DFT results

compound & symmetry & system & functional & remark & result \\
\hline
SnOsNbLi & F$\bar{4}$3m & (1 1 0) facet, 13.4 Å thick film & PET-MAD-S 1.6 (machine-learned potential) & - & surface formation energy 1.5 J/m^2 \\
Ag$_6$Nb$_2$Ta & R$\bar{3}$m & - & r2SCAN & - & average volume per atom 17 Å³/atom \\
Ca2Nb2O7 & Fd-3m & Fe substituting for Nb, 1 in 8 & PBEsol & - & substitutional energy 6.2 eV \\
Zr$_4$C$_2$SbS & P$\bar{6}$m2 & (11$\bar{2}$0) facet, 6.8 Å thick film & HSE06 & doubtful: it includes the strain energy of another functional's geometry & surface formation energy 2.1 J/m^2 \\
Sc3TlB & R-3m & Se substituting for B, 1 in 7 & r2SCAN+D3(BJ) & - & DOS near E$_F$ (about ±0.4 eV) 0.656 states/eV per atom \\
V$_2$CuF$_{12}$ & P$\bar{1}$ & - & PET-OMat-S+D3(BJ) (machine-learned potential) & - & minimum optical phonon frequency ω$_{min}$ at the Γ point (imaginary modes negative) 75.08 cm-1 \\
Cu3Si & P63/mmc & (0001) surface, 8.1 Å film & PBEsol & doubtful & vacuum work function 4.8 eV \\
Sn$_4$SiGe$_3$ & Pm & - & LDA & - & calculated HOMO-LUMO gap 0.000 eV \\
Ti2NbIn & Fm-3m & - & HSE06 & doubtful: it includes the strain energy of another functional's geometry & ΔE$_f$ -0.1 eV atom⁻¹ \\
Mg6CoSn2 & P-62m & Cu substituting for Mg (13-fold site), 1 in 18 & HSE06 & - & DOS near E$_F$ (about ±0.4 eV) 0.289 states/eV per atom \\
WMo2O8 & - & neutral Mo vacancy in a sheet, 33-atom cell & PBEsol & doubtful: a missing or small moment may come from starting with too little spin, or none & DOS near E$_F$ (about ±0.4 eV) 0.449 states/eV per atom \\
Ba$_2$PN$_3$ & Cmcm & - & vdW-DF-cx & doubtful: it includes the strain energy of another functional's geometry & ΔE$_f$ -1.0 eV atom⁻¹ \\
arsenopyrite-type FeAsSe & - & (1 1 0) facet, 11.8 Å thick film & PBEsol & doubtful & ionization energy 4.8 eV \\
SnY$_8$Sb$_3$Te$_4$ & R$\bar{3}$m & neutral Te-on-Sb antisite defect ($\mathrm{Te_{Sb}}$), 32-site supercell & HISS & - & DOS near E$_F$ (about ±0.4 eV) 0.319 states/eV per atom \\
rock salt SrO & Fm$\bar{3}$m & Br at the O position ($\mathrm{Br_{O}}$), 1/16 substitution & DSH & doubtful & total spin moment m$_s$ of the cell 0.000 Bohr magnetons; largest on-site spin moment 0.000 Bohr magnetons \\
Zn$_4$AuCa$_5$ & P4/mmm & neutral Zn vacancy ($\mathrm{V_{Zn}}$) (site 1 of 2), 40-atom supercell, elemental reference states & r2SCAN+SOC & doubtful: it includes the strain energy of another functional's geometry & formation energy E$_f$ 0.7 eV \\